Computed values

BeAg2GeSe4 [Aem2]; revTPSS (remark: doubtful: it includes the strain energy of another functional's geometry); ΔE vs. I-4 order: 76.67 meV/atom
In2AgNaSe4 [Fmm2]; MS0 (remark: doubtful: it includes the strain energy of another functional's geometry); ΔE vs. I-4 order: 12.69 meV/atom
BiAgSiSe4 [C2], C2-ordered; WC (remark: doubtful: it includes the strain energy of another functional's geometry); ΔE vs. I-4 order: 16.22 meV/atom
In2LiAgTe4 [Fmm2]; AM05 (remark: doubtful: it includes the strain energy of another functional's geometry); ΔE vs. I-4 order: 8.275 meV/atom
LiAgScAlSe4 [Ama2]; r2SCAN; ΔE vs. I-4 order: 75.04 meV/atom
BeLi2SiTe4 [Ama2]; PBEsol; ΔE vs. I-4 order: 139.9 meV/atom
ZnAg2Cl4 [Fmm2]; PBEsol; ΔE vs. I-4 order: 0.182 meV/atom
Li2TlGaSe4 [Ama2]; OFR2 (remark: doubtful: it includes the strain energy of another functional's geometry); ΔE vs. I-4 order: 31.08 meV/atom
SnGeSi6 [P1]; LDA (remark: doubtful: it includes the strain energy of another functional's geometry); ΔE vs. I-4 order: -1.554 meV/atom
SnZnBeGeP4 [Ama2]; LDA (remark: doubtful: it includes the strain energy of another functional's geometry); ΔE vs. I-4 order: 27.68 meV/atom
InCuAg2S4 [Aem2]; HSE06 (remark: doubtful: it includes the strain energy of another functional's geometry); ΔE vs. I-4 order: 3.644 meV/atom
Al2AgCuTe4 [P1]; MS2 (remark: doubtful: it includes the strain energy of another functional's geometry); ΔE vs. I-4 order: 49.49 meV/atom
Al4Si2SeS [I-42m]; r2SCAN; ΔE vs. I-4 order: 15.81 meV/atom
Ag2MgGeSe4 [P1]; PBEsol+D3 (remark: doubtful: it includes the strain energy of another functional's geometry); ΔE vs. I-4 order: 13.67 meV/atom
AgZnNbO4 [C2], C2 order; PBEsol+U (remark: doubtful: it includes the strain energy of another functional's geometry); ΔE vs. I-4 order: -5.324 meV/atom
Ag2SbGaSe4 [Fmm2]; SevenNet-l3i5 (machine-learned potential); ΔE vs. I-4 order: 0.790 meV/atom
SnCdBeO4 [P-42c]; HSE06; ΔE vs. I-4 order: 34.89 meV/atom
Au4K2AsP [C2], C2-ordered; HSE06 (remark: doubtful: it includes the strain energy of another functional's geometry); ΔE vs. I-4 order: 4.026 meV/atom
AlZnAg2Te4 [Fmm2]; PET-OMat-S (machine-learned potential); ΔE vs. I-4 order: -7.238 meV/atom
BeAg2SiS4 [C2], C2 order; r2SCAN; ΔE vs. I-4 order: 97.03 meV/atom
HgBeGe2P4 [Fmm2]; PET-MAD-S 1.6 (machine-learned potential); ΔE vs. I-4 order: 4.195 meV/atom
Cd4SeSPo2 [Aem2]; r²SCAN+D3(BJ)+SOC (remark: doubtful: it includes the strain energy of another functional's geometry); ΔE vs. I-4 order: 0.258 meV/atom
MgBeSnPbAs4 [C2], C2 order; HSE06 (remark: doubtful: it includes the strain energy of another functional's geometry); ΔE vs. I-4 order: -6.012 meV/atom
Ga2AgCuSe4 [P1]; r2SCAN; ΔE vs. I-4 order: 57.24 meV/atom